DFT results

Compound	Method	Remark	Index of refraction at 633 nm
glassy Zn0.41Sn0.3Si0.29O1.59	r²SCAN with HSE06's shift	a learned potential made the glass	1.849
glassy Ga0.5Zn0.27In0.23O1.36	r²SCAN with HSE06's shift	a learned potential made the glass	1.985